| crystal | system | method | work function with the adsorbate [eV] |
|---|---|---|---|
| adsorbate-free CoSi2(111) cut to expose an intact Si-Co-Si sandwich layer | intact adsorbed CO, coverage 0.91 per nm² | r2SCAN on r2SCAN+rVV10 geometries | 5.40 |